Computed values

amorphous InGaZnO4 of low density (5.53 g/cm³), O atom (bonded to 1 In and 2 Ga; 3.06 Å from the defect) at an O vacancy (charge +2; the missing O was bonded to 1 Ga and 2 Zn; nearest metals Zn at 2.3 Å, Ga at 2.3 Å, Ga at 3.0 Å, Zn at 3.2 Å and Ga at 3.8 Å) by r2SCAN (remark: not checked against measurements; a learned potential made the glass; includes a lasting rearrangement of the glass; without the cell's charged background, about 0.2 eV higher per unit of positive charge; with the core hole its sign may differ) -> initial-state O 1s core-level binding energy shift relative to the O average in the defect-free film 0.12 eV, initial-state oxygen 1s core-electron binding energy minus that of the same atom without the defect 0.21 eV